- Si7C [P-43m]: hybrid DFT (HSE06) optical dielectric constant 11.7, optical refractive index 3.42, linear birefringence 0.000, normal-incidence reflectivity from ε_∞ 0.300, clamped-ion polarisability 25.8 Å³ per formula unit
- Y4C7 [P2_1/c]: DFT (r2SCAN) phonon cutoff frequency 1799 cm-1, DOS-weighted average phonon frequency ω_av 452 cm-1, first-moment Debye temperature 867 K, widest gap in the phonon density of states 514 cm-1, vibrational energy at 0 K 84.1 meV per atom, specific heat at constant volume at 298 K 0.448 kJ/(kg K)